{"compound": "NiAuSn2", "space_group": "Pmmn", "system": "(010) surface, t_film = 9.0 Å", "method": "DFT-r2SCAN", "mean nearest-neighbor separation [Å]": 2.610, "separation of the film's two opposite outermost atomic planes [Å]": 7.110, "minimum nearest-neighbour distance [Å]": 2.503}
{"compound": "BaPtAl2", "space_group": "Cmcm", "system": "(001) surface, 7.3 Å film", "method": "DFT-r2SCAN", "mean nearest-neighbor separation [Å]": 2.687, "separation of the film's two opposite outermost atomic planes [Å]": 5.932, "minimum nearest-neighbour distance [Å]": 2.473}
{"compound": "Au3Al2", "space_group": "Pnma", "system": "(100) surface, t_film = 11.9 Å", "method": "DFT-r2SCAN", "mean nearest-neighbor separation [Å]": 2.552, "separation of the film's two opposite outermost atomic planes [Å]": 11.41, "minimum nearest-neighbour distance [Å]": 2.515}
{"compound": "PtCu2", "space_group": "P-3m1", "system": "(10-10) surface, t_film = 6.9 Å", "method": "DFT-r2SCAN", "mean nearest-neighbor separation [Å]": 2.510, "separation of the film's two opposite outermost atomic planes [Å]": 6.161, "minimum nearest-neighbour distance [Å]": 2.448}
{"compound": "LiFeN", "space_group": "Pmn2_1", "system": "(100) surface, t_film = 7.1 Å", "method": "DFT-PBEsol", "mean nearest-neighbor separation [Å]": 1.850, "separation of the film's two opposite outermost atomic planes [Å]": 6.150, "minimum nearest-neighbour distance [Å]": 1.765}
{"compound": "ordered Sb2SSe0.5Te1.5", "space_group": "Cm", "system": "nanosheet, layer count 1", "method": "rVV10", "mean nearest-neighbor separation [Å]": 2.828, "distance between the outermost atomic planes [Å]": 7.300, "cell length a [Å]": 4.250, "b-axis lattice constant [Å]": 7.214}
{"compound": "HfZrSnSe6", "space_group": "R3", "system": "sheet, 2 layers", "method": "HSE06+D3", "mean nearest-neighbor separation [Å]": 2.676, "distance between the outermost atomic planes [Å]": 9.566, "average interlayer spacing [Å]": 6.428}
{"compound": "VMoSi", "system": "(10-10) film, about 12 Å thick (on the ordered crystal's own axes), with Zr for the outermost V", "method": "DFT-PBEsol", "mean nearest-neighbor separation [Å]": 2.463, "distance between the outermost atomic planes [Å]": 9.938, "distance from a substituted site to the nearest host atom in the film [Å]": 2.594}
{"compound": "ScAuIn", "space_group": "P63/mmc", "system": "(10-10) surface, 4.1 Å film", "method": "DFT-r2SCAN", "mean nearest-neighbor separation [Å]": 2.699, "separation of the film's two opposite outermost atomic planes [Å]": 2.795, "minimum nearest-neighbour distance [Å]": 2.540}
{"compound": "B2 AgCd", "system": "(110) surface, t_film = 11.7 Å", "method": "DFT-r2SCAN", "mean nearest-neighbor separation [Å]": 2.892, "separation of the film's two opposite outermost atomic planes [Å]": 9.764, "minimum nearest-neighbour distance [Å]": 2.877}
{"compound": "Sc3CoIn", "space_group": "P6_3/mmc", "system": "(10-10) surface, t_film = 5.9 Å", "method": "DFT-r2SCAN", "mean nearest-neighbor separation [Å]": 2.561, "separation of the film's two opposite outermost atomic planes [Å]": 3.962, "minimum nearest-neighbour distance [Å]": 2.354}
{"compound": "WPd2", "space_group": "Immm", "system": "(100) surface, t_film = 6.9 Å", "method": "DFT-r2SCAN", "mean nearest-neighbor separation [Å]": 2.639, "separation of the film's two opposite outermost atomic planes [Å]": 5.414, "minimum nearest-neighbour distance [Å]": 2.512}
{"compound": "Zr3TaTe8", "space_group": "R-3m", "system": "sheet, 1 layer", "method": "r2SCAN+D3(BJ)", "mean nearest-neighbor separation [Å]": 2.853, "distance between the outermost atomic planes [Å]": 3.631, "cell length a [Å]": 7.811}
{"compound": "AsP", "space_group": "P3m1", "system": "sheet, 2 layers", "method": "r2SCAN+D3(BJ)", "mean nearest-neighbor separation [Å]": 2.367, "distance between the outermost atomic planes [Å]": 5.938, "average interlayer spacing [Å]": 4.638}
{"compound": "MoCr", "system": "(110) thin film, approx. thickness 10 Å, W instead of the outermost Cr", "method": "DFT-PBEsol", "mean nearest-neighbor separation [Å]": 2.581, "distance between the outermost atomic planes [Å]": 8.581, "distance from a substituted site to the nearest host atom in the film [Å]": 2.584}
{"compound": "MgZrIrIn", "space_group": "F-43m", "system": "(110) surface, 9.3 Å film", "method": "DFT-r2SCAN", "mean nearest-neighbor separation [Å]": 2.703, "separation of the film's two opposite outermost atomic planes [Å]": 9.009, "minimum nearest-neighbour distance [Å]": 2.621}
{"compound": "CaRh2Al2", "space_group": "P4/nmm", "system": "(100) surface, 4.3 Å film", "method": "DFT-r2SCAN", "mean nearest-neighbor separation [Å]": 2.490, "separation of the film's two opposite outermost atomic planes [Å]": 3.387, "minimum nearest-neighbour distance [Å]": 2.416}
{"compound": "Sc2Rh3Ga", "space_group": "P-3m1", "system": "(10-10) surface, t_film = 11.4 Å", "method": "DFT-r2SCAN", "mean nearest-neighbor separation [Å]": 2.609, "separation of the film's two opposite outermost atomic planes [Å]": 10.23, "minimum nearest-neighbour distance [Å]": 2.526}
{"compound": "Al3B2P4As", "space_group": "Cm", "system": "(010) surface, t_film = 7.1 Å", "method": "DFT-HSE06", "mean nearest-neighbor separation [Å]": 2.085, "separation of the film's two opposite outermost atomic planes [Å]": 6.211, "minimum nearest-neighbour distance [Å]": 1.931}
{"compound": "MoSiC2", "space_group": "R3m", "system": "(11-20) surface, 4.6 Å film", "method": "DFT-r2SCAN", "mean nearest-neighbor separation [Å]": 1.873, "separation of the film's two opposite outermost atomic planes [Å]": 3.334, "minimum nearest-neighbour distance [Å]": 1.812}
{"compound": "Mg2Zn3S3Te2", "space_group": "R3m", "system": "(11-20) surface, 6.1 Å film", "method": "DFT-HSE06", "mean nearest-neighbor separation [Å]": 2.376, "separation of the film's two opposite outermost atomic planes [Å]": 4.809, "minimum nearest-neighbour distance [Å]": 2.253}
{"compound": "Sn5Te6", "space_group": "C2/m", "system": "(110) surface, 18.6 Å film", "method": "DFT-r2SCAN", "mean nearest-neighbor separation [Å]": 2.989, "separation of the film's two opposite outermost atomic planes [Å]": 17.66, "minimum nearest-neighbour distance [Å]": 2.909}
{"compound": "trirutile MgBi2O6", "system": "(001) surface, t_film = 19.6 Å", "method": "DFT-HSE06", "mean nearest-neighbor separation [Å]": 2.053, "separation of the film's two opposite outermost atomic planes [Å]": 18.25, "minimum nearest-neighbour distance [Å]": 1.946}
{"compound": "Sr5Ca", "space_group": "P4/mmm", "system": "(110) surface, t_film = 13.1 Å", "method": "DFT-r2SCAN", "mean nearest-neighbor separation [Å]": 3.988, "separation of the film's two opposite outermost atomic planes [Å]": 9.980, "minimum nearest-neighbour distance [Å]": 3.899}